underdense amorphous InGaZnO$_{4}$ of density 4.75 g/cm³, O atom (bonded to 2 In and 1 Ga at 1.82 to 2.18 Å), defect-free, quenched sample 1 by r²SCAN with semicore states (remark: such values missed their lab check; a learned potential made the glass) => quadrupole coupling C_Q of ¹⁷O 4.37 MHz